BaIr<sub>2</sub>Sb<sub>2</sub> (No. 139) by TM -> energy of formation -0.5 eV/atom
Cr<sub>8</sub>Ta<sub>3</sub>V (No. 115) by r2SCAN meta-GGA -> energy of formation 0.1 eV/atom
Pb2FeNbO6 (Fm-3m) by HSE06 hybrid DFT (remark: not the ground state; doubtful: two programs disagree under PBEsol) -> mean distance to the nearest neighbour 2.149 Å, lattice constant a 7.980 Å
TlSeS (P21/c) by DFT (PBEsol) -> energy of formation 0.0 eV/atom